Computed values

Ga3Al2P4Sb (R3m) / PBEsol / calculated band gap 0.00 eV
TiMo (Fd-3m) / PET-OMat-S (machine-learned potential) / shear modulus (Hill average) 25.24 GPa / Young's modulus (Hill average) 72.04 GPa / elastic constant C11 215.2 GPa / elastic constant C12 140.0 GPa / elastic constant C44 19.22 GPa / Poisson's ratio (Hill average) 0.427
Au<sub>3</sub>AgNb<sub>6</sub> (Amm2, No. 38) / HSE06 / calculated band gap 0.00 eV
ordered RhSbSe<sub>0.25</sub>S<sub>0.75</sub> (R3, No. 146), biaxially strained by +3% in the (0001) plane / HSE06 / volume 19.2 Å³/atom